| Formula | Space group | System | Functional | Remark | Result |
|---|---|---|---|---|---|
| ZnO | P63mc | wurtzite structure, under a constant hydrostatic tension of 2 GPa, in tension along [2-1-10], other stresses relaxed, stress and strain counted from the hydrostatic state | r²SCAN | - | strain enthalpy (at 1% tensile strain) 0.5 meV/atom; strain enthalpy (at 2.5% tensile strain) 2.9 meV/atom; strain enthalpy (at 5% tensile strain) 11.1 meV/atom; strain enthalpy (at 7.5% tensile strain) 24.3 meV/atom; strain enthalpy (at 10% tensile strain) 41.9 meV/atom; strain enthalpy (at 12.5% tensile strain) 63.3 meV/atom |
| Co | P6_3/mmc, hexagonal | uniaxial tension along [0001] superimposed on a constant hydrostatic tensile stress of 2 GPa, other stress components relaxed, stress and strain relative to the hydrostatic state | GGA-PBEsol | past the first instability in PBEsol | strain enthalpy (at 27.5% tensile strain) 498.5 meV/atom; strain enthalpy (at 30% tensile strain) 557.6 meV/atom; strain enthalpy (at 32.5% tensile strain) 615.8 meV/atom |